{"formula": "amorphous SiO2 with 4.1 OH per nm²", "case": "surface O atom (bonded to Si, and to Si of the adsorbate; accepting an H bond from O; 1.2 Å below the adsorbate-free surface's top heavy atom) beside reacted SiH2 (inserted into a surface Si-O bond), coverage 0.69 per nm²", "xc": "r²SCAN ΔSCF on r²SCAN+rVV10 geometries", "remark": "its lab check passed, but had no case like this; one small patch, and a learned potential made the glass; the surface is metastable, as it has a lower form; other products may be lower", "O 1s core-electron binding energy (CEBE) from the adsorbate-free substrate's vacuum level on a scale anchored to one measured line [eV]": 538.34, "O 1s binding energy shift relative to the substrate peak [eV]": 0.13, "initial-state O 1s chemical shift referenced to the substrate signal [eV]": 0.30, "relaxation contribution to the O 1s chemical shift with respect to the substrate peak [eV]": -0.17}